DFT results

formula  space group  theory  remark  formation energy referenced to the R3m phases of InGaAs2 and AlGaAs2 [meV per atom]
Al3InGa4As8  R3m  PBE  doubtful: it includes the strain energy of another functional's geometry  3.721